Computed values

Ta4Mo in R-3m was studied in HSE03 (remark: without LO-TO splitting), where its top optical phonon equals 217 cm-1.
SrAuGa2Sn in Imm2 was studied in SevenNet-l3i5 (machine-learned potential), where its energy of formation equals -0.5 eV/atom.
trigonal Ti₂ZrSSe₅ in P3m1 was studied in HSE06+D3(BJ), where its elastic constant C44 equals 23.57 GPa and its Poisson's ratio (Hill average) equals 0.191.
CaCo2BP in I4mm was studied in PBEsol, where its volume equals 13 Å³/atom.
Within r2SCAN, rhombohedral MnCaF₆ in R-3m (on the lattice of SrMnF6) (remark: without LO-TO splitting) is found to have a top optical phonon of 614 cm-1.
orthorhombic Ga₂CaTe₄ in Cccm was studied in PET-OMat-S (machine-learned potential), where its volume equals 32 Å³/atom.
trigonal Al₃NiRu₂ in P-3m1 (at 2.5 GPa) was studied in PET-OMat-S (machine-learned potential) (remark: without LO-TO splitting), where its top optical phonon equals 355 cm-1.
tetragonal CdHf in P4/nmm was studied in PBEsol (remark: without LO-TO splitting), where its top optical phonon equals 150 cm-1.
cubic IrNaRb₂Cl₆ in Fm-3m was studied in WC, where its hole mass (harmonic mean over directions) equals 2.269 m_e.
Within HSE06, trigonal RuInNaH₆ in P312 is found to have a calculated band gap of 3.3 eV.
Within HSE06+D3(BJ), hexagonal platinum(IV) sulfide in P6₃mc is found to have a calculated smallest direct gap of 1.917 eV.
cubic HfAg₃NaS₄ in P-43m was studied in MACE-MPA-0 (machine-learned potential), where its volume equals 26 Å³/atom.
TiNbNi2Zn2 in P-3m1 was studied in GAM, where its lowest optical phonon at the zone centre (negative if imaginary) equals 76.31 cm⁻¹.
trigonal SnAl₂Ru₃ in P-3m1 (on the lattice of Fe3Al2Sn) was studied in SCAN, where its density of states within about 0.2 eV of the Fermi level equals 0.561 states/eV per atom.
Within SCAN, Hf2RuRh in Fm-3m is found to have a volume of 17 Å³/atom.
CaMg2Pd3 in P4/mmm (on the lattice of CaMg2Ag3) was studied in HSE06 (remark: without LO-TO splitting), where its top optical phonon equals 216 cm-1.